Calculated properties

formula	space group	functional	remark	formation energy [eV per atom]
SrCu3Ag2	Imm2	MACE-MPA-0 (machine-learned potential)	-	0.02
Y2PdAg	P4/mmm, No. 123	optB88-vdW	-	-0.64
Ag2AsOF5	Imm2, No. 44	AM05	-	-1.34
WMoSn	I4/mmm, No. 139	OFR2	-	0.03
K3Ag3P2	R-3m, No. 166	hybrid DFT (HSE06)	doubtful: it includes the strain energy of another functional's geometry	-0.36
Mg2Pb5Se2Te5	R3m, No. 160	mBEEF	doubtful: it includes the strain energy of another functional's geometry	-0.53
TiVCo2Sb2	P-4m2, No. 115	DFT-PBEsol	-	-0.45
La2Sc2InN5	R3m, No. 160	DFT-PBEsol	-	-1.20
HgZn4Se3Te2	R3m, No. 160	DFT (r2SCAN)	-	-0.60
Be2ZnSe2Te	I-4m2, No. 119	r2SCAN+SOC	-	-0.71
Co2CuAl	I4/mmm	hybrid DFT (HSE06)	doubtful: the cell isn't fully relaxed	-0.16
MgGa2HfO6	R3, No. 146	DFT-PBEsol	-	-2.53
Ti2NbPd	Fm-3m, No. 225	optB86b-vdW	-	-0.28
In4Al3P7	R3m, No. 160	SOGGA11	-	-0.42
Mg6SSe2Te3	Pm	AM05	doubtful: it includes the strain energy of another functional's geometry	-1.00
CdZn2Se2Te	P3m1	PBEsol+D3(BJ)	doubtful: it includes the strain energy of another functional's geometry	-0.40